Computed values

Within scalar-relativistic PBE0, the isolated neutral K–I diatomic system (lowest electronic state found, relative to the separated-atom limit) (remark: not checked against measurements) is found to have an interaction potential at an internuclear distance of 0.6 Å of 1024.2 eV, an interaction potential at an internuclear distance of 0.7 Å of 616.0 eV, an interaction potential at an internuclear distance of 0.8 Å of 396.4 eV, an interaction potential at an internuclear distance of 0.9 Å of 266.3 eV, an interaction potential at an internuclear distance of 1 Å of 184.2 eV and an interaction potential at an internuclear distance of 1.1 Å of 128.6 eV.
Within HSE06+rVV10 on r2SCAN+rVV10 geometries, Zr single atom on suspended monolayer h-BN containing a four-atom vacancy cluster (B + 3 nearest neighbours) (adatom at its adsorption site, supercell with 68 sheet atoms) is found to have an absolute HOMO level on the vacuum scale, atom side of -4.09 eV and a LUMO energy relative to the vacuum level on the atom's side of -2.30 eV.
Within r2SCAN meta-GGA, interstitial N in ferroelectric orthorhombic hafnium(IV) oxide is found to have a QTAIM charge of the N atom with the defect in the +3 charge state of 0.33 e, a QTAIM charge of the N atom with the defect in the +2 charge state of 0.09 e, a QTAIM charge of the N atom with the defect in the +1 charge state of -0.24 e, a QTAIM charge of the N atom with the defect in the 0 charge state of -0.55 e, a QTAIM charge of the N atom with the defect in the -1 charge state of -0.99 e and a QTAIM charge of the N atom with the defect in the -3 charge state of -1.69 e.
Within r2SCAN+rVV10, Mo(110) with 25% of its top-layer atoms replaced by Ta (remark: the added element's arrangement is assumed) is found to have a d-band centroid of outermost-layer Mo measured from the Fermi level of -0.10 eV and a d-band centroid of outermost-layer Ta measured from the Fermi level of 0.83 eV.
Within rev-vdW-DF2 on r2SCAN+rVV10 geometries, In adatom on free-standing 1H-MoTe$_{2}$ monolayer with a Mo monovacancy (remark: not checked against measurements; a trap on the path costs more to leave; assumes that the spin changes freely; leaving the opening costs more) is found to have a penetration barrier through the sheet from the landing site of 0.37 eV.
Within r2SCAN molecular dynamics, one impact of a neutral 4 eV Xe atom on clean Pt(111) (target at 0 K, bombarded at 45° to the normal, line of incidence 1.30 and 0.93 Å from two Pt atoms in the top surface plane, depth zero at the highest host atom, negative on the vacuum side) (remark: one trajectory, not a mean) is found to have a projectile kinetic energy E$_{k}$ at time 160.2 fs of 1.77 eV, a projectile kinetic energy E$_{k}$ at time 172.2 fs of 1.65 eV, a projectile kinetic energy E$_{k}$ at time 250.2 fs of 2.19 eV, a projectile kinetic energy E$_{k}$ at time 286.2 fs of 2.28 eV, a projectile kinetic energy E$_{k}$ at time 322.2 fs of 2.28 eV and a projectile kinetic energy E$_{k}$ at time 394.2 fs of 2.21 eV.
the gas-phase dissociative ionization e⁻ + Rh(MeCp)(C2H4) → Rh(C2H4)⁺ + MeCp + 2 e⁻ was studied in ωB97M-V//ωB97X-D3(BJ) (remark: not checked against measurements), where its thermodynamic threshold (T = 0 K) equals 10.16 eV.
Within transition-state theory on r2SCAN+rVV10, the reaction Si-H* + Hf(OMe)4 → Si-Hf(OMe)3* + MeOH (ligand exchange on a hydrogen-ended surface) on Si(100)-2×1 with both atoms of every dimer capped by a single H (periodic surface cell, 1.18 nm²) (remark: not checked against measurements; the products lie above the transition state) is found to have a log10(k/s⁻¹) from the adsorbed state at 100 °C of -1.5, a log10(k/s⁻¹) from the adsorbed state at 200 °C of 1.5, a log10(k/s⁻¹) from the adsorbed state at 300 °C of 3.5 and a log10(k/s⁻¹) from the adsorbed state at 400 °C of 4.9.
e + SnCl$_{2}$(THF) → SnCl(THF) + Cl⁻ (dissociative attachment, gas phase) (thf: tetrahydrofuran) was studied in ωB97M-V//ωB97X-D3(BJ) (remark: not checked against measurements), where its thermodynamic threshold (T = 0 K) equals 0.56 eV.
Within HSE06 hybrid DFT, interstitial F adjacent to Al replacing Ga in wurtzite gallium mononitride (minimum-energy configuration at every charge state) (remark: not checked against measurements) is found to have a ΔV$_{rel}$ (q = +1, E$_{F}$ = E$_{V}$) of 9.3 Å^3, an Ω$_{rel}$ for q = +1 with E$_{F}$ at the conduction-band minimum of 15.4 Å^3, a slope of defect formation energy vs. (001) biaxial tensile strain, charge state +1, Fermi level at VBM of -71 meV/%, a rate of change of the formation energy with uniaxial-stress tensile strain along [100], q = +1, Fermi energy at the valence band edge, lowest value over orientations of -29 meV/% and a maximum strain derivative of the defect formation energy over orientations, uniaxial tension along [100], charge state +1, Fermi level at the VBM of -14 meV/%.
hcp Ru (11-22)[1-100] symmetric tilt grain boundary containing Mo (Ru-site substitution at the site of greatest compression, GB area per solute 0.95 nm²) was studied in r2SCAN meta-GGA (remark: this method missed its lab check), where its E$_{seg}$ vs. substitutional solute in bulk Ru (E$_{seg}$ < 0: segregation favored) equals -0.04 eV.
The reaction Ru(EtCp)2 → C14H17Ru* + H* (by C-H scission; Ru(EtCp)2 = bis(ethylcyclopentadienyl)ruthenium) at a full inhibitor layer of acetylacetone (enol) (bound by Hacac → C5H7O2* + ½ H2; 2.7 per nm²), less one molecule per cell, on bare Co(0001) (1.47 nm² cell) was studied in r2SCAN+rVV10 (remark: an unconfirmed saddle; the inhibitors move aside, over an unknown barrier), where its net Bader charge of the reacting Co atom at the TS equals 0.00 e, its net Bader charge of the reacting C atom at the TS equals -0.31 e and its net Bader charge of the reacting H atom at the TS equals -0.03 e.
O replacing P in zinc blende gallium monophosphide was studied in DD-RSH-CAM (remark: this method missed its lab check on levels), where its full width at half maximum of the emission band at room temperature for hole capture at charge 0 equals 0.34 eV.
A Zn atom (bonded to 4 O at 1.95 to 2.08 Å) in gallium zinc oxide (amorphous, 1 Ga per 5 Zn) (quenched sample no. 2, free of defects) was studied in r2SCAN with semicore states (remark: such values missed their lab check; a learned potential made the glass), where its ⁶⁷Zn NQCC (C_Q) equals 21.3 MHz.
Ga on Ge's site in α-GeSe [Pnma] was studied in r2SCAN+rVV10 with HSE06 band edges (remark: a charge may not be stable; this method missed its lab check), where its donor level (0/1+) above E$_{v}$ equals 0.31 eV, its donor level (0/1+) below E$_{c}$ equals 1.05 eV, its acceptor level (1-/0) above E$_{v}$ equals 0.45 eV and its acceptor level (1-/0) below E$_{c}$ equals 0.91 eV.
Within ωB97M-V//r2SCAN+rVV10, CO$_{2}$ adsorbate on dimerized Si$_{0.5}$Ge$_{0.5}$(100), 2×1 reconstruction, every dimer atom carrying exactly one Cl (molecularly adsorbed at 0.82 per nm²) (remark: not checked against measurements; one random arrangement of the alloy) is found to have an adsorption energy, defined as E(adsorbate/surface) − E(surface) − E(free adsorbate) of -0.15 eV.
Within DD-PBE0, interstitial O in non-crystalline In-Zn oxide of metal ratio In:Zn = 5:1 (at a site where it relaxes in charge state 0 to a peroxide ion, with O–In bonds of 2.12 and 2.19 Å on one O and 2.18 and 2.42 Å on the other) (remark: a learned potential made the glass; not checked against measurements, and a related check on crystals missed; one site in one model) is found to have a transition level (2-/0) below E$_{c}$ of 0.51 eV and a transition level (2-/0) above E$_{v}$ of 2.09 eV.
Within r2SCAN on HSE06 geometries, interstitial O in beta-trisilicon tetranitride (charge +1, spin 1/2, about C1 symmetry, nucleus: N with 3 Si at 1.71 to 1.75 Å, 2.7 Å from the atom with the most spin) is found to have a ¹⁴N nuclear quadrupole coupling constant of -2.08 MHz and a local spin population from Voronoi analysis of 0.043 electrons.
a single Ir adatom at a close-packed step of Ir(100) was studied in transition-state theory on PBEsol with r2SCAN+rVV10's prefactor (remark: the same calculation in r2SCAN+rVV10 missed its lab check on barriers), where its single-path hop rate of a step-attached adatom along the step foot at 25 °C equals 5.9e-07 s⁻¹, its single-path hop rate of a step-attached adatom along the step foot at 100 °C equals 0.0036 s⁻¹, its single-path hop rate of a step-attached adatom along the step foot at 250 °C equals 73 s⁻¹ and its single-path hop rate of a step-attached adatom along the step foot at 400 °C equals 18000 s⁻¹.
F$_{i}$ migration in hexagonal tantalum disilicide (TaSi$_{2}$) [P6$_{2}$22] (at the top of the highest barrier on the 3D diffusion pathway, 2 Si and 1 Ta neighboring F) was studied in r2SCAN meta-GGA, where its F Bader charge equals -1.02 e and its V$_{Bader}$(F) equals 8.2 Å^3.
tetragonal copper dialuminide (CuAl$_{2}$) [I4/mcm] (Cu-rich by 0.2 at.%) was studied in r2SCAN + dilute-defect thermodynamics (remark: this method missed its lab check on diffusion in compounds), where its total effective activation energy (vacancy formation plus migration) for diffusion perpendicular to the c axis by Al vacancies at 300 °C equals 1.56 eV, its total effective activation energy (vacancy formation plus migration) for diffusion perpendicular to the c axis by Cu vacancies at 300 °C equals 2.69 eV, its Q$_{eff}$ ⊥ c (300 °C, Al antisite-vacancy pair, formation + migration) equals 4.14 eV, its effective activation energy of diffusion perpendicular to the c axis at 300 °C, Al interstitial mechanism, formation and migration included equals 2.63 eV and its effective activation energy of diffusion perpendicular to the c axis at 300 °C, Cu interstitial mechanism, formation and migration included equals 2.11 eV.
hydrogen interstitial (H_i) in a-In-Ga-Zn-O with In:Ga:Zn = 2:1:2 (averaged over all O with 2 In and 2 Ga nearest neighbours) was studied in r2SCAN meta-GGA (remark: a learned potential made the glass; not checked against measurements), where its energy offset from the mean O site, q = +1 equals 0.24 eV.
the gas-phase reaction TaBr5 + H2 → TaHBr4 + HBr was studied in ωB97M-V//PBE0-D3(BJ) in PySCF (remark: not checked against measurements), where its ΔH$_{rxn}$ at 298 K equals 97.2 kJ mol⁻¹.
Within HSE06 ΔSCF on r2SCAN+rVV10 geometries, an N atom (bonded to 2 H and C, and to Zn of the surface; donating 2 H bonds to O) of intact adsorbed aniline on hydroxyl-terminated wurtzite ZnO(0001) with bridging OH at a surface density of 5.6 nm⁻² (surface concentration Γ = 0.92 nm⁻²) (remark: not checked against measurements; the slab has an unscreened polarization field; a bond of the surface opens) is found to have a N 1s binding energy minus that of N bonded to 2 H and C in gas-phase aniline of -2.12 eV.
the H-transfer step from adsorbed SiH$_{3}$ to the Rh(111) surface, SiH$_{3}$* → SiH$_{2}$* + H* was studied in harmonic transition-state theory on optB88-vdW//rev-vdW-DF2 (remark: the same calculation in rev-vdW-DF2 missed its lab check on barriers; a bond is so stretched that an adsorbate may be little more than its pieces; no saddle, as the path falls straight to the products; a reactant or product has no intact minimum; further bonds break past the saddle), where its log10(k$_{rev}$/s⁻¹) at 300 °C, per site at unit coverages equals 6.5.
Within r2SCAN meta-GGA, Cl at the Σ11 (332)[1-10] symmetric tilt grain boundary in fcc Cu (substituting for Cu on the boundary plane, one solute atom per 1.20 nm²) (remark: this method missed its lab check) is found to have an E$_{seg}$ vs. substitutional solute in bulk Cu (E$_{seg}$ < 0: segregation favored) of -0.81 eV.
Within HSE06 on r2SCAN+rVV10 geometries, rock salt AlN with compensating vacancies on 2.08% of the cation sites and compensating vacancies on 2.08% of the N sites (σ = 0, Al$_{47}$N$_{47}$ supercell) (remark: not checked against measurements) is found to have a ΔE$_{v}$ relative to wurtzite (anion alignment) of -0.39 eV and a conduction-band offset relative to the wurtzite phase, aligned at the anions of -0.34 eV.
Within ωB97M(2)//PBE0-D3(BJ), the gas-phase reaction ZrMe4 → ZrMe3 + Me (remark: not checked against measurements) is found to have a DH_298 (bond dissociation enthalpy) of 313.2 kJ mol⁻¹.
the gas-phase reaction Ir(Me-amd)(C2H4)2 + H2 → IrH(C2H4)2 + HMe-amd (Me-amd: N,N'-dimethylacetamidinato) was studied in r2SCAN-D4//PBE0-D3(BJ) (remark: not checked against measurements), where its ΔH$_{rxn}$ at 298 K equals 108.1 kJ mol⁻¹.
Within optB88-vdW//rev-vdW-DF2, the reaction SiH2Cl2* → SiHCl2* + H* on Si-terminated Mo3Si(110) (remark: the same calculation in rev-vdW-DF2 missed its lab check; the top lies below the separated reactants or products) is found to have an E$_{TS}$ − E$_{IS}$, with the adsorbed reactant as initial state of 0.15 eV and an E$_{TS}$ relative to the gas-phase reactant of -1.29 eV.
The band of the Si-O stretch of OH bonded to Si (mixed with the motion of the slab's own bonds; one mode per cell) at the reacting site before the step O-SiH3* + H2O → O-SiH2(OH)* + H2 (earlier: SiH3(NiPr2) binds at O-H and loses NiPr2 as HNiPr2) on α-cristobalite SiO2(101) with 4.9 single silanols per nm² (1.6 nm² cell) was studied in r2SCAN+rVV10 (remark: not checked against measurements), where its I$_{IR}$ per cell (E ⊥ surface) equals 22 km/mol.
Within PBE0-D3(BJ), gaseous BBr3(AsH3) is found to have a B-Br bond distance, center to ligand of 1.982 Å, a B-As bond distance, center to ligand of 2.092 Å, a partial charge on the central B from IAO population analysis of -0.21 e and a net Bader charge on the B center of 1.38 e.